Simulation summary

Calculations on CaPd5Si in P4/mmm with r2SCAN yield a bulk modulus B0 of 132 GPa.
With r2SCAN, we obtain for MgBe2P2 in P-3m1 a bulk modulus B0 of 94 GPa.
Calculations on TmFe2O4 in C2/m with r2SCAN+U yield a bulk modulus B0 of 167 GPa.
Calculations on LuZn12 in I4/mmm with r2SCAN yield a bulk modulus B0 of 97 GPa.
Calculations on CrNi3Pt4 in I4/mmm with r2SCAN yield a bulk modulus B0 of 214 GPa.
With r2SCAN+rVV10, we obtain for Ag2Te2S5 in Ima2 a bulk modulus B0 of 30 GPa.
Calculations on Rb3K2TlBr6 in C2/m with r2SCAN+rVV10 yield a bulk modulus B0 of 17 GPa.
Calculations on C18H24O2 in P-1 with r2SCAN+rVV10 yield a bulk modulus B0 of 14 GPa.
Calculations on WFe2B in Cmcm with r2SCAN yield a bulk modulus B0 of 259 GPa.
Calculations on MgZn3W4O16 in P2 with r2SCAN yield a bulk modulus B0 of 158 GPa.
With r2SCAN, we obtain for TaPd9Ga2 in P4/mmm a bulk modulus B0 of 185 GPa.
With r2SCAN, we obtain for Hf4FeCuP2 in Pm a bulk modulus B0 of 158 GPa.
Calculations on BiMgO3 in R-3 with r2SCAN yield a bulk modulus B0 of 132 GPa.
Calculations on V2Si2O7 in P-1 with r2SCAN+U yield a bulk modulus B0 of 175 GPa.
Calculations on C20H26MnN4O12S2 in P-1 with r2SCAN+rVV10 yield a bulk modulus B0 of 27 GPa.
With r2SCAN+rVV10, we obtain for C8H8N6NiS2 in P21/c a bulk modulus B0 of 16 GPa.
With r2SCAN+rVV10, we obtain for Ba3S4I2 in C2/c a bulk modulus B0 of 34 GPa.
Calculations on Ca2VO4Cl in Pbcm with r2SCAN yield a bulk modulus B0 of 64 GPa.
Calculations on LaPd2As2 in P4/nmm with r2SCAN yield a bulk modulus B0 of 117 GPa.
With r2SCAN, we obtain for Ti4NiPd in P4/mmm a bulk modulus B0 of 152 GPa.
With r2SCAN+rVV10, we obtain for Ag2Bi2Al2S3Cl8 in P-62c a bulk modulus B0 of 25 GPa.
With r2SCAN, we obtain for Ca3LaPt4 in P4/mmm a bulk modulus B0 of 81 GPa.
Calculations on AuSbTe4 in C2/m with r2SCAN+rVV10 yield a bulk modulus B0 of 31 GPa.
Calculations on Sr7Au3 in P63mc with r2SCAN yield a bulk modulus B0 of 23 GPa.
Calculations on Sr2CoO2Br2 in I4/mmm with r2SCAN+U+rVV10 yield a bulk modulus B0 of 51 GPa.
Calculations on SrScNi10 in Pmmm with r2SCAN yield a bulk modulus B0 of 145 GPa.
Calculations on Ba2Pt6GeAs in R-3m with r2SCAN yield a bulk modulus B0 of 118 GPa.
With r2SCAN, we obtain for Mg3Ir3Cu2B in P-62m a bulk modulus B0 of 167 GPa.
Calculations on Y6SiP2S3 in C2/m with r2SCAN yield a bulk modulus B0 of 87 GPa.
Calculations on SnP3 in R-3m with r2SCAN yield a bulk modulus B0 of 48 GPa.
With r2SCAN, we obtain for BaMg2S3 in Immm a bulk modulus B0 of 58 GPa.
Calculations on HgC12N6H8Br2 in P-1 with r2SCAN+rVV10 yield a bulk modulus B0 of 14 GPa.